First-principles data

[r2SCAN+rVV10] Cs2CuHgBr6 (I4/mmm): E_f = -1.2 eV/atom
[r²SCAN] Ti2Pd8P (Immm, no. 71): E_f = -0.6 eV/atom